Simulation summary

MS-PBEl run on ScBiSe (space group P4/nmm), neutral Bi-on-Se antisite, 24-atom cell, from the pure elements (remark: doubtful: it includes the strain energy of another functional's geometry) finished: E_f = 1.9 eV
MS1 run on Sc2Bi2Sb2Te9, neutral Te monovacancy (site 3 of 9) in a sheet, 30-atom cell, chemical potentials of the pure elements (remark: doubtful: it includes the strain energy of another functional's geometry) finished: E_f = 2.0 eV
r²SCAN run on Y6ScGaN8 (space group R-3m), neutral Y interstitial, 48-atom cell, from the pure elements finished: E_f = 6.5 eV
GGA-PBEsol run on ordered Sn0.5Ge0.125Si0.375 (space group Amm2, No. 38), neutral Sn monovacancy (next to 2 Si and 2 Sn), 32-atom cell, chemical potentials of the pure elements finished: E_f = 2.4 eV